Calculated properties

dissociation of adsorbed SiH3N(CH3)2 into SiH2N(CH3)2* and H* on Si-terminated CoSi2(111) bearing 1.8 PF3 per nm², slab area 1.12 × 10⁻¹⁴ cm² per cell | rev-vdW-DF2 (remark: this method missed its lab check on clean surfaces' barriers; the clean surface was searched harder than the layer; the clean surface's value is doubtful) | ΔETS relative to the clean surface (gas-phase reference for both) 0.16 eV
bare AlN(10-10) surface, surface Al atom (bonded to 3 N, and to C of the adsorbate; 0.1 Å above the adsorbate-free surface's top heavy atom) beside intact adsorbed AlEt3, adsorbed at a surface density of 1.08 × 10¹⁴ per cm² | r2SCAN ΔSCF on r2SCAN+rVV10 geometries (remark: its lab check passed, but had no case like this; partly dissociated, with a bond stretched by over 18%; at best metastable, as a reacted form is lower) | Al 2p3/2 binding energy shift relative to the substrate peak 0.59 eV | Al 2p3/2 XPS shift due to initial-state effects, measured from the substrate's own peak 0.53 eV | core-hole screening contribution to the Al 2p3/2 BE shift relative to the substrate signal 0.06 eV
α-quartz SiO2 (P3221), Cd on Si's site, charge +2, spin 2, about C2 symmetry, nucleus: Si with 4 O at 1.60 to 1.63 Å, 3.59 Å from the atom with the most spin, mean of 2 alike | r2SCAN on HSE06 geometries (remark: a lower, rearranged state exists; the ground state is unsure; the isotropic part lacks core polarization) | isotropic hyperfine interaction with the ²⁹Si nucleus 1.25 MHz | ²⁹Si dipolar hyperfine coupling T (A∥ = a_iso + 2T) -0.12 MHz
thermal ALD of MoSi2 with MoOCl4 precursor followed by SiH4 co-reactant on MoSi2(10-11) (hexagonal phase, Si termination), doses: 10 Pa for 2 s then 100 Pa for 10 s, with 5 s purges | a mean-field microkinetic model on rev-vdW-DF2 (worse than guessing on published processes) (remark: this model missed its lab check; some by-products' volatility is assumed; whether it grows is reversed if a metal atom can join or leave the film with one halogen; saturation is unsure, as dense layers rebuild the surface; by-products leave only because the model's crowding weakens their binding; self-limited growth; the amount may depend on the film's assumed reach) | net Mo GPC at 400 °C 0.49 atoms/nm² | net Si GPC at 400 °C 0.98 atoms/nm²